DFT results

1. CaNi6As4 [P-6m2], substitutional Zn impurity at the Ni site (Zn_Ni) (11-fold site), on 1 of 18 sublattice sites: r²SCAN unit cell dimension a 6.833 Å, unit-cell edge length c 3.752 Å, average nearest-neighbor distance at the 11-coordinate dopant site 2.671 Å, per-atom volume change ΔV/V_0 1.592 %
2. MgCuO2 [Cmme], Ag substituting for Cu, 1 in 8: r²SCAN unit cell dimension a 6.065 Å, lattice parameter b 8.312 Å, unit-cell edge length c 3.040 Å, average nearest-neighbor distance at the 4-coordinate dopant site 2.196 Å, per-atom volume change ΔV/V_0 2.280 %
3. Ag2Al [P4/nmm]: r²SCAN unit cell dimension a 2.857 Å, unit-cell edge length c 12.33 Å, density 8.006 g/cm^3, avg. NN distance r_NN 2.831 Å, min. internuclear distance 2.818 Å [observed: Ag2Al (Mg type (hP2), P63/mmc): density 8.12 g/cm³]
4. Y2AgNi3Ge4 [C222], substitutional Zn impurity at the Ge site (Zn_Ge) (site 2 of 3), on 1 of 12 sublattice sites: GGA-PBEsol unit cell dimension a 5.754 Å, lattice parameter b 5.770 Å, unit-cell edge length c 9.807 Å, average nearest-neighbor distance at the 4-coordinate dopant site 2.395 Å, per-atom volume change ΔV/V_0 -0.082 %
5. Zn2SiO4 [I-42d], Pd substituting for Zn, 1 in 12: HSE unit cell dimension a 7.049 Å, unit-cell edge length c 6.476 Å, average nearest-neighbor distance at the 4-coordinate dopant site 2.155 Å, per-atom volume change ΔV/V_0 0.612 %
6. Mg3Rh3In [R-3m], substitutional Cu impurity at the Rh site (Cu_Rh), on 1 of 12 sublattice sites: r²SCAN unit cell dimension a 8.805 Å, unit-cell edge length c 5.359 Å, average nearest-neighbor distance at the 8-coordinate dopant site 2.736 Å, per-atom volume change ΔV/V_0 0.063 %
7. chalcopyrite magnesium germanium phosphide, substitutional Rh impurity at the Mg site (Rh_Mg), x_Rh = 25%: r²SCAN unit cell dimension a 5.724 Å, unit-cell edge length c 10.35 Å, average nearest-neighbor distance at the 4-coordinate dopant site 2.298 Å, per-atom volume change ΔV/V_0 -3.592 %
8. K2IrO4 [C2/m]: r²SCAN unit cell dimension a 11.12 Å, lattice parameter b 3.157 Å, unit-cell edge length c 6.601 Å